Ba2CuSi2O7 (space group P-421m), (201) surface, ending in O (out of SiO) over half a plane of O, half a plane of O, SiO, Si (out of SiO) and 2 Ba, from the bulk band edges
functional: r2SCAN meta-GGA
E_vac − E_VBM: 6.38 eV

orthorhombic Nb8BaO14(110) slab (space group Pbam, No. 55), top layer Ba2O2, then Nb, from the bulk band edges
functional: HSE06 hybrid DFT
E_vac − E_VBM: 3.21 eV

orthorhombic Sn2Mg3O7(100) slab (space group Cmc21, No. 36), top layer O, then Mg, from the bulk band edges
functional: HSE06 hybrid DFT
E_vac − E_VBM: 7.76 eV

Y2AgCuO4 (space group P-6m2), (10-10) surface, ending in AgO2 over 2 Y, from the bulk band edges
functional: HSE06 hybrid DFT
E_vac − E_VBM: 5.54 eV

monoclinic SrBaSiS4(010) slab (space group P21/m, No. 11), top layer a half layer of S, then BaSrSiS2, from the bulk band edges
functional: HSE06 hybrid DFT
E_vac − E_VBM: 6.58 eV

Sr2GeF8 (space group C2/m), (010) surface, ending in 2 F over Sr2GeF4, from the bulk band edges
functional: r2SCAN meta-GGA
E_vac − E_VBM: 8.39 eV

NiGaCr4Se8 (space group F-43m), (100) surface, ending in half a plane of Ni over Cr2Se4, from the bulk band edges
functional: r2SCAN meta-GGA
E_vac − E_VBM: 5.32 eV

Sr3Al2P4 (space group C2/c), (001) surface, ending in half a plane of Sr over AlP, from the bulk band edges
functional: r2SCAN meta-GGA
E_vac − E_VBM: 3.67 eV

CsVO2(SeO3) (space group P21), (001) surface, ending in O over Se and O, from the bulk band edges
functional: HSE06 hybrid DFT
E_vac − E_VBM: 8.09 eV

KNa2CuO2 (space group I4mm), (110) surface, ending in half a plane of Na over KCuO2, from the bulk band edges
functional: HSE06 hybrid DFT
E_vac − E_VBM: 2.64 eV

weberite-type NbGd3O7(110) slab (space group Cmcm, No. 63), top layer a half layer of O, then 3 O, from the bulk band edges
functional: HSE06 hybrid DFT
E_vac − E_VBM: 7.53 eV

monoclinic Ga2S3 (space group Cc), (010) surface, ending in Ga over GaS3, from the bulk band edges
functional: r2SCAN meta-GGA
E_vac − E_VBM: 6.25 eV